DFT results

Compound	Symmetry	System	Method	Remark	Result
argutite (GeO2)	-	Fe(Ge), charge +1, spin 3/2, about D2h symmetry, nucleus: Ge with 6 O at 1.87 to 1.97 Å, 3.47 Å from the atom with the most spin, mean of 4 alike	PBEsol on HSE06 geometries	not a gapped ground state in this method; the sign means little, as η is near 1	quadrupole coupling eQVzz/h of ⁷³Ge -17.5 MHz
Zn2SnO4 (P4122) with 12.5% of the Zn sites occupied by Mo (3.1×10²¹ cm⁻³)	-	neutral dopant in a periodic supercell, site coordinated by 6 O, undoped r2SCAN lattice parameters, without SOC	HSE06 on r²SCAN geometries	this method missed its lab check	optical effective mass along c (undoped host with as many electrons in rigid bands) 0.556 m_e; optical effective mass perpendicular to c (undoped host with as many electrons in rigid bands) 0.573 m_e
BP (F-43m) with 6.25% of the B atoms replaced by Be (2.7×10²¹ cm⁻³)	-	host at its undoped r2SCAN lattice constants, with an ordered array of neutral impurities	DFT-r2SCAN	not checked against measurements	mean linear lattice strain if the cell were freed 0.500 %; linear lattice strain per dopant density 1.87 Å³; computed change in the band gap from the dopants' lattice strain alone 0.021 eV
amorphous In-Zn oxide (In:Zn = 1:3)	-	O atom (bonded to 1 In and 3 Zn; 2.51 Å from the defect) at an O vacancy with one H 4.1 Å away (charge -1; as H on metal; the missing O was bonded to 1 In and 3 Zn; the metals nearest to the vacant site are In at 1.4 Å, Zn at 1.8 Å, Zn at 2.1 Å, Zn at 2.7 Å and Zn at 3.3 Å)	LAK on r²SCAN geometries	such values missed their lab check; a learned potential made the glass; it may ionize in a larger cell; metals trap two of the electrons, and in HSE06 such forms are almost never as stable as charge +1	quadrupole coupling C_Q of ¹⁷O -1.21 MHz
Ga-substituted Pbca Hf0.25Zr0.75O2 (antipolar orthorhombic), Ga/(all cations) = 6.25%, compensating O vacancy site fraction = 1.56%	-	stress-free, Zr23Hf7Ga2O63 SQS supercell, one configuration	DFT (LDA)	not checked against measurements	shortest edge of the pseudocubic cell 4.970 Å; middle edge of the pseudocubic cell 5.024 Å; longest edge of the pseudocubic cell 5.181 Å
amorphous GeS2	-	reaction S-S + NH3 → S-NH2 + H-S of one molecule with one S-S bond, mean over 3 typical bonds	r²SCAN+rVV10	barely checked against measurements; a learned potential made the glass; probably about 0.2 eV too low, to judge by coupled cluster on molecules; many such bonds gave no path; at some sites it includes a lasting rearrangement of the glass	transition-state energy (relative to the free gas and the empty glass) 1.80 eV
I41/amd TiO2 (anatase) as a freestanding (101) slab 6 cation layers thick	-	2×1 cell, bare, Ta–N codoped (1 Ta for Ti, 1 N for O) per 39 Å² cell, dopants in the middle layers	one-shot HSE06 on r²SCAN+rVV10 orbitals and geometries	not checked against measurements; one-shot gaps come out too wide in this compound; the k-mesh can miss a band edge	electron affinity (mean of both faces) 4.29 eV; computed band gap (counting any surface states) 3.6 eV
cubic HfN	Fm-3m	vacancy-mediated Ir diffusion, Hf-substitutional, in a pair with V_Hf, rich limits at Δμi = 0 or zero vacancy formation energy, whichever is reached first, without other compounds	DFT-r2SCAN	this method missed its lab check; diffusion in real samples may be far faster	activation energy of diffusion with equilibrium vacancies (Hf-rich) 3.64 eV; activation energy of diffusion with equilibrium vacancies (N-rich) 2.76 eV
interstitial H near the interface of pseudomorphic Ge on Si(001)	-	4.1 Å into the Si from interface 1, bonded to 2 Si at charge +1, bonded to 1 Si at charge -1, Fermi level at the VBM of Ge, against H2 molecules	HISS	one site in one model; not checked against measurements	formation energy (charge 0) 1.87 eV; formation energy (charge -1) 1.77 eV
amorphous ternary oxide containing gallium and zinc in a mole ratio of 1 to 1	-	Ga atom (bonded to 4 O; 2.93 Å from the defect) at an O vacancy (charge 0; the missing O was bonded to 2 Ga and 1 Zn; nearest metals Ga at 1.7 Å, Zn at 1.9 Å, Ga at 2.9 Å, Ga at 3.0 Å and Ga at 3.6 Å)	HSE06 on r²SCAN geometries	such values missed their lab check; a learned potential made the glass; includes a lasting rearrangement of the glass	quadrupole coupling C_Q of ⁷¹Ga 16.7 MHz
splitting of surface-bound SiH2I2 into adsorbed SiHI2 and one hydrogen adatom on the silicon-terminated (112) face of tetragonal MoSi2 precovered with 5.6 iodine atoms per square nanometer	-	lateral cell area: 1.24 nm²	harmonic transition-state theory on r²SCAN+rVV10//rev-vdW-DF2	the same calculation in rev-vdW-DF2 missed its lab check on clean surfaces' barriers; the barrier may be far too high, as the path may not begin at the reactant's lowest pose; the surface itself rearranges; the layer rearranges into a higher form than its reference, and a lower one may exist; the search may have missed a lower arrangement of the layer	log10 of the reaction probability per collision from the gas (300 °C, if the layer doesn't block it) -11.7
amorphous ternary oxide containing indium and zinc in a mole ratio of 1 to 5	-	In atom (bonded to 6 O; 3.84 Å from the defect) at an O vacancy holding two H (charge 0; as two H on metals; the missing O was bonded to 2 In and 2 Zn; nearest metals Zn at 2.1 Å, Zn at 2.1 Å, In at 2.2 Å, In at 2.8 Å and Zn at 3.2 Å)	DFT-r2SCAN	not checked against measurements; a learned potential made the glass; with the core hole its sign may differ	initial-state In 1s binding-energy shift (relative to its element's mean in the defect-free film) -0.51 eV; initial-state In 1s binding-energy shift (relative to the same atom without the defect) -0.17 eV
interstitial Zn near the interface of amorphous Al2O3 on amorphous InGaZn4O7	-	4.0 Å into the amorphous Al2O3 from interface 1, bonded to 5 O at charge +2	HISS	one site in one model; shallow levels aren't counted	stable charge across the gap of amorphous InGaZn4O7 2 e
Cu3Pd	Pm-3m	cleavage on the (100) plane, L12 structure, cut between atomic planes 1.84 Å apart, with Cu outermost on one side and Cu and Pd on the other	PBEsol on rescaled r²SCAN geometries	not checked against measurements	relaxed work of separation (both faces together, in the 1×1 cell) 3.72 J/m²; rigid work of separation (both faces together, unrelaxed) 3.76 J/m²; peak traction (in rigid separation, estimated at r2SCAN's peak opening) 25.7 GPa
amorphous ternary oxide containing indium and zinc in a mole ratio of 5 to 1	-	O atom (of a hydroxyl; neighbours In at 2.13 Å (which has 6 O), In at 2.29 Å (5 O), In at 2.36 Å (6 O); H at 0.968 Å; 0.97 Å from the defect) at interstitial H (charge +1; as a hydroxyl; nearest metals In at 2.5 Å, In at 2.6 Å, In at 2.7 Å, In at 2.8 Å and In at 3.2 Å)	r²SCAN ΔSCF	a learned potential made the glass; without the cell's charged background, about 0.2 eV higher per unit of positive charge	core-level O 1s binding-energy shift (relative to its element's mean in the defect-free film) 1.53 eV
P vacancy near the HfO2/InP(001) (In-terminated) interface	-	depth 8.0 Å into InP from interface 1 (top cation-terminated InP(001)/HfO2 interface), bonded to 4 In	DFT-HSE06	one site in one model; not converged with the cell's size; this method missed its lab check	transition level above valence band of amorphous HfO2 (+1/-1) 2.85 eV; transition level below conduction band of amorphous HfO2 (+1/-1) 2.70 eV
pristine (10-10)-oriented slab of wurtzite-phase ZnO	-	F atom (in F4W; bonded to W, and to Zn of the surface) of the adsorbed product of the step WF5* → WF4* + F* (earlier: WF6 dissociates at its bond to F), coverage = 0.75/nm2	PBEsol ΔSCF on r²SCAN+rVV10 geometries	not checked against measurements; the product may have lower forms; less sure, as electrons probably drifted into a level that the hole pulls down	core-level F 1s binding-energy shift (relative to F bonded to W in gaseous WF6) -3.22 eV
gaseous ScH(NMe2)2⁺	-	doublet, cation of: bis(dimethylamido)hydridoscandium	ωB97X-D3(BJ)	-	Hirshfeld charge on the Sc atom 0.79 e; Hirshfeld charge on the lone H on the central Sc -0.22 e; least positive Hirshfeld charge on one dimethylamido ligand 0.00 e; most positive Hirshfeld charge on one dimethylamido ligand 0.43 e; Hirshfeld spin population on the Sc atom 0.04; Hirshfeld spin population on the lone H on the central Sc 0.00
Ta2N	P-31m	Cd migration by the vacancy mechanism, on Ta's site, paired with a vacancy of Ta, rich limits set by the pure elements or spontaneous vacancies, ignoring other compounds	PBEsol on r²SCAN geometries	the same calculation in r2SCAN missed its lab check; diffusion in real samples may be far faster	activation energy of diffusion with equilibrium vacancies (Ta-rich) 6.33 eV; activation energy of diffusion with equilibrium vacancies (N-rich) 4.75 eV
reaction ScCl3* + SiCl3* → ScCl2* + SiCl4* on Sc/Si-terminated ScSi(010) (axes c < a < b)	-	-	harmonic transition-state theory on RPBE//rev-vdW-DF2	only an estimate, as no saddle converged; a reactant or product has no intact minimum; further bonds break past the saddle	log10 of the forward rate constant in s⁻¹ (200 °C, per site at unit coverages) -27.1; log10 of the forward rate constant in s⁻¹ (300 °C, per site at unit coverages) -19.8; log10 of the forward rate constant in s⁻¹ (400 °C, per site at unit coverages) -14.7
MgO	-	Mg-site vanadium, charge +2, spin 1/2, about D4h symmetry, nucleus: O with 6 Mg at 2.06 to 2.12 Å, 4.68 Å from the atom with the most spin, mean of 8 alike	r²SCAN on HSE06 geometries	-	quadrupole coupling eQVzz/h of ¹⁷O -0.18 MHz; net spin on the atom (in its Voronoi cell) 0.001 electrons
substitutional Mo on the Co site at the coincidence-site interface of Si-terminated CoSi2(111) and N-terminated WC-structured TaN(0001)	-	1 solute per 0.86 nm², 7:12 surface unit cell match, twist angle 10.9°, TaN strain -2.2% and -2.2%	DFT-r2SCAN	not checked against measurements; an idealized interface, with no sites tried inside the TaN; a lower structure may exist; the clean interface may be only metastable; the conductor would break within itself first; the fracture surfaces are metastable	free-surface segregation energy from its most stable form, off the lattice sites beside an empty Co site, in bulk CoSi2 (negative if bound) (solute on the TaN fracture surface) -2.06 eV
tetragonal FeSi2	P4/mmm	disorder due to antisite defects, S = 0.74, where S = 1 is full order and S = 0 a random alloy, magnetic moments started ferromagnetic	DFT-PBEsol	not fully relaxed	density 4.96 g/cm³; volume change from the perfect crystal with as many sites (uncertain by 0.5 points or more) 2.3 %
RuSi	Pm-3m	in biaxial tension in (111), equal strains in the plane, free along its normal	DFT-r2SCAN	past the first instability in r2SCAN	strain energy (at 18% biaxial strain) 678.0 meV/atom; strain energy (at 20% biaxial strain) 800.1 meV/atom; strain energy (at 22% biaxial strain) 924.2 meV/atom; strain energy (at 24% biaxial strain) 1049.0 meV/atom; strain energy (at 26% biaxial strain) 1173.5 meV/atom